| Crystal | Symmetry | Method | Result |
|---|---|---|---|
| Ti(AsO4)F | C2/c | r²SCAN | hole mass (along b) 2.5 m_e; hole mass (at 16° from c) 2.9 m_e; hole mass (at 16° from the normal to the bc plane) 7.0 m_e |
| Ba2LaPuO6 | P21/c | r²SCAN | hole mass (along c) 5.7 m_e; hole mass (along b) 8.1 m_e |
| TlNiSbCl6 | P312 | r²SCAN+U+rVV10 | hole mass (in the ab plane) 2.5 m_e; hole mass (along c) 2.1 m_e |
| HgSn2I4 | R-3m | r²SCAN+rVV10 | hole mass (in the ab plane) 0.84 m_e; hole mass (along c) 0.46 m_e |